{"compound": "monoclinic SrAl₂O₄ (strontium aluminate)", "space_group": "C2", "method": "a photodiode's simulation (drift-diffusion, with HSE06's gap and AMSET on r2SCAN's bands)", "remark": "for evenly absorbed light, since the calculation absorbs none", "photodetector bandwidth [GHz]": 0.11, "photodiode saturation current density [A/cm²]": 48.9}
{"compound": "orthorhombic InO(OH) (indium oxyhydroxide)", "space_group": "Pmn2₁", "system": "wavelength: 248, thickness: 2000, diameter: 50, bias: 3, gap: HSE06, bands: semilocal", "method": "a photodiode's simulation (drift-diffusion, with HSE06's gap and AMSET on r2SCAN's bands)", "photodetector bandwidth [GHz]": 9.30, "quantum efficiency at a wavelength of 248 nm [%]": 100, "bandwidth × quantum efficiency [GHz]": 9.30, "photodiode saturation current density [A/cm²]": 571.1}
{"compound": "orthorhombic Cu₂Se (cuprous selenide)", "space_group": "Pca2₁", "system": "wavelength: 980, thickness: 1500, diameter: 20, bias: 2, gap: HSE06, bands: hse06", "method": "a photodiode's simulation (drift-diffusion, with HSE06's gap and carriers and r2SCAN+rVV10's spectrum)", "photodetector bandwidth [GHz]": 6.09, "quantum efficiency at a wavelength of 980 nm [%]": 99, "bandwidth × quantum efficiency [GHz]": 6.02, "photodiode saturation current density [A/cm²]": 795.8}
{"compound": "monoclinic Ca₄MgAl₁₀C₁₀", "space_group": "C2/m", "system": "wavelength: 405, thickness: 400, diameter: 20, bias: 0.8, gap: HSE06, bands: semilocal", "method": "a photodiode's simulation (drift-diffusion, with HSE06's gap and AMSET on r2SCAN's bands)", "photodetector bandwidth [GHz]": 19.07, "quantum efficiency at a wavelength of 405 nm [%]": 96, "bandwidth × quantum efficiency [GHz]": 18.34, "photodiode saturation current density [A/cm²]": 6745.0}